At the HSE level, rocksalt InP (Fm-3m, No. 225) (-0.75% [111] uniaxial strain) shows a theoretical bandgap of 0.00 eV. As measured, unstrained InP (sphalerite, F-43m) has a band gap of 1.35 eV (at Γ).

According to HSE, Mo2PtS6 (C2/m, No. 12) (lattice fixed to that of Sn2PtS6) has a theoretical bandgap of 0.00 eV.

According to r²SCAN, GeNbTa (Fmmm, No. 69) (+2% [001] uniaxial strain) has a theoretical bandgap of 0.00 eV.

According to HSE, ClO2Rb (Cmcm, No. 63) (under +3.6% shear between [001] and [100]) has a theoretical bandgap of 4.29 eV.

According to HSE, CsO3Ta (Cmmm, No. 65) has a theoretical bandgap of 3.40 eV.

According to PBEsol+DMFT, Fe3V (I4/mmm, No. 139) has a theoretical bandgap of 0.00 eV.

According to HSE, YMoO3 (Pnma) (+1.2% uniaxial strain along [001]) (remark: not the ground state) has a theoretical bandgap of 1.68 eV.

At the HSE level, AsCaSY (R3m, No. 160) (lattice fixed to that of CaYPS) shows a theoretical bandgap of 0.85 eV.

At the r²SCAN level, BaF8Ra3 (Pm-3m, No. 221) shows a theoretical bandgap of 6.71 eV.

At the r²SCAN+SOC level, Cu3Rh2 (R-3m, No. 166) (ε_biax = +1.5% in the (0001) plane) shows a theoretical bandgap of 0.00 eV.

At the AM05 level, Au2CuIn2Sb (R3m, No. 160) shows a theoretical bandgap of 0.00 eV.

At the HSE03 level, half-Heusler MnRhSb shows a theoretical bandgap of 0.00 eV.